{"formula": "tetragonal ordered CuS₀.₅Te₀.₅", "sg": "I-42d, #122", "xc": "r2SCAN", "near-Fermi-level density of states (DOS, window half-width ≈ 0.2 eV) [states/eV per atom]": 0.678, "shear modulus (VRH average) [GPa]": 11.34, "VRH-averaged elastic modulus E [GPa]": 32.40, "second-order elastic constant C11 [GPa]": 82.19, "second-order elastic constant C12 [GPa]": 72.13, "second-order elastic constant C13 [GPa]": 72.13}
{"formula": "monoclinic Cs₂SrZn₂S₄", "sg": "C2/m, #12", "xc": "MVS", "remark": "doubtful", "directional harmonic mean hole mass ⟨1/m_h*⟩⁻¹ [mₑ]": 1.009}
{"formula": "rhombohedral Ti₄Ir₂Co", "sg": "R-3m, #166", "xc": "TM", "remark": "doubtful: it includes the strain energy of another functional's geometry", "E_f [eV per atom]": -0.54}
{"formula": "rhombohedral SnSi₅C₆", "sg": "R3, #146", "case": "uniaxially strained by -1% along [0001]", "xc": "r2SCAN", "calculated E_gap [eV]": 2.81}
{"formula": "monoclinic Sn₄N₅", "sg": "C2/m, #12", "xc": "SevenNet-l3i5 (machine-learned potential)", "atomic volume [Å3/atom]": 13.9}
{"formula": "Zr6HgZn", "sg": "Pm-3", "xc": "r2SCAN", "atomic volume [Å3/atom]": 21.2}
{"formula": "tetragonal MnFe₄Co₄Ni", "sg": "P4mm, #99", "case": "uniaxially strained by -3% along [110]", "xc": "GAM", "near-Fermi-level density of states (DOS, window half-width ≈ 0.2 eV) [states/eV per atom]": 1.031, "degree of spin polarisation around E_F [%]": -63.17, "maximum spin magnetic moment on a single atom [Bohr magnetons]": 3.020}
{"formula": "monoclinic Ca₂ZnNSb", "sg": "P2₁/m, #11", "case": "under biaxial strain of +0.5% in the (100) plane", "xc": "PBEsol", "atomic volume [Å3/atom]": 21.4}
{"formula": "trigonal In₄Al₂N₃Sb₃", "sg": "P3m1, #156", "case": "at p = 1.5 GPa", "xc": "r2SCAN+rVV10", "near-Fermi-level density of states (DOS, window half-width ≈ 0.4 eV) [states/eV per atom]": 0.328}
{"formula": "tetragonal Hf₂Pd₂GaBi", "sg": "P-4m2, #115", "xc": "PBEsol", "remark": "doubtful: the gap is so narrow that the bands may be inverted", "directional harmonic mean hole mass ⟨1/m_h*⟩⁻¹ [mₑ]": 0.703}
{"formula": "orthorhombic K₂PdS₂", "sg": "Pbam, #55", "xc": "PET-OMAD-S (machine-learned potential)", "remark": "without LO-TO splitting", "highest phonon wavenumber at q = 0 (without LO–TO splitting) [cm^-1]": 314}
{"formula": "trigonal Sr₂Ni₃", "sg": "P-3m1, #164", "xc": "PBEsol", "B_0 [GPa]": 40}
{"formula": "monoclinic SnWO₅", "sg": "C2, #5", "xc": "evGW@r2SCAN", "calculated E_gap [eV]": 4.61}
{"formula": "tetragonal PdFe₄Co₄Ni", "sg": "P4mm, #99", "xc": "SevenNet-l3i5 (machine-learned potential)", "E_f [eV per atom]": -0.06}
{"formula": "orthorhombic ordered Hf₀.₅Ti₀.₅Pd₂", "sg": "Pmma, #51", "xc": "PBEsol", "remark": "doubtful: the cells may differ in a second way, such as a distortion that only some of them made, so their differences needn't come from the stated change", "near-Fermi-level density of states (DOS, window half-width ≈ 0.4 eV) [states/eV per atom]": 0.578, "ΔE relative to the Cmmm configuration [meV per atom]": -6.526}
{"formula": "TaCoNiPt", "sg": "F-43m", "xc": "r2SCAN", "atomic volume [Å3/atom]": 13.2}
{"formula": "rhombohedral Ti₂Co₃Al₂", "sg": "R3m, #160", "xc": "SevenNet-l3i5 (machine-learned potential)", "shear modulus (VRH average) [GPa]": 29.23, "VRH-averaged elastic modulus E [GPa]": 81.96, "second-order elastic constant C11 [GPa]": 174.7, "second-order elastic constant C12 [GPa]": 90.24, "second-order elastic constant C13 [GPa]": 123.3, "second-order elastic constant C33 [GPa]": 297.5}
{"formula": "monoclinic Cu₂In", "sg": "C2/m, #12", "xc": "PBEsol", "near-Fermi-level density of states (DOS, window half-width ≈ 0.2 eV) [states/eV per atom]": 0.249}
{"formula": "trigonal PbZn₅Se₄Te₂", "sg": "P3m1, #156", "xc": "HSE06", "calculated minimum direct band gap [eV]": 1.123}
{"formula": "trigonal NaIrS₂", "sg": "P-3m1, #164", "xc": "HSE06", "calculated E_gap [eV]": 2.22}
{"formula": "monoclinic Y₄Hf₃Zr₃O₁₈", "sg": "Cm, #8", "case": "at p = 2.5 GPa", "xc": "r2SCAN", "remark": "doubtful", "electron effective mass m* [mₑ]": 0.96}
{"formula": "monoclinic Al₃GaBP₅", "sg": "Cm, #8", "case": "[001] axis strained by +2%, remaining dimensions unchanged", "xc": "HSE06", "mean distance to the closest neighbouring atom [angstrom]": 2.225, "minimum first-shell distance around B [angstrom]": 1.997, "d_max from B to its first coordination shell [angstrom]": 2.166}
{"formula": "trigonal ordered MnSe₀.₅Te₀.₅", "sg": "P3m1, #156", "case": "at the lattice parameters of Cd₂SeTe", "xc": "PBEsol", "shear modulus (VRH average) [GPa]": 13.94, "VRH-averaged elastic modulus E [GPa]": 35.87, "second-order elastic constant C11 [GPa]": 46.78, "second-order elastic constant C12 [GPa]": 19.22, "second-order elastic constant C13 [GPa]": 17.08, "second-order elastic constant C33 [GPa]": 52.34}
{"formula": "Ge4TeF6", "sg": "R3", "xc": "GLLB-SC", "remark": "doubtful", "directional harmonic mean hole mass ⟨1/m_h*⟩⁻¹ [mₑ]": 0.476}
{"formula": "MgSc2SiSe6", "sg": "R-3", "xc": "SevenNet-0 (machine-learned potential)", "remark": "without LO-TO splitting", "highest phonon wavenumber at q = 0 (without LO–TO splitting) [cm^-1]": 294}
{"formula": "tetragonal NbTa₂Fe₃", "sg": "P4/mmm, #123", "xc": "HSE06", "calculated E_gap [eV]": 0.00}
{"formula": "monoclinic MoPdTe₄", "sg": "Cm, #8", "xc": "HSE06", "calculated E_gap [eV]": 0.00}
{"formula": "Y3NiAg2", "sg": "P4/mmm", "xc": "AM05", "near-Fermi-level density of states (DOS, window half-width ≈ 0.2 eV) [states/eV per atom]": 0.794}
{"formula": "monoclinic C₁₄H₂₄Si₂", "sg": "C2/m, #12", "case": "at p = 2 GPa", "xc": "HISS", "calculated minimum direct band gap [eV]": 5.967, "directional harmonic mean hole mass ⟨1/m_h*⟩⁻¹ [mₑ]": 2.218}
{"formula": "tetragonal ordered Ba₀.₈Sr₀.₂O", "sg": "I4/m, #87", "xc": "rigid-ion Morse (force field)", "shear modulus (VRH average) [GPa]": 30.96, "VRH-averaged elastic modulus E [GPa]": 79.22, "second-order elastic constant C11 [GPa]": 126.7, "second-order elastic constant C12 [GPa]": 34.81, "second-order elastic constant C13 [GPa]": 18.82, "second-order elastic constant C33 [GPa]": 140.6}
{"formula": "ZrNiGe4", "sg": "P4/mmm", "case": "-1% biaxial strain in the (001) plane", "xc": "r2SCAN", "lattice parameter a [angstrom]": 3.779, "c-axis length [angstrom]": 7.347, "crystallographic density D_x [g/cm³]": 6.971, "mean distance to the closest neighbouring atom [angstrom]": 2.513, "minimum first-shell distance around Ge [angstrom]": 2.448, "d_max from Ge to its first coordination shell [angstrom]": 3.114}
{"formula": "NbMoCr3C2", "sg": "Cm", "case": "+2% uniaxial strain along [001]", "xc": "PBEsol", "remark": "doubtful: the average over energy may be far from the value at the Fermi level itself, and can even change the other way", "near-Fermi-level density of states (DOS, window half-width ≈ 0.2 eV) [states/eV per atom]": 0.676}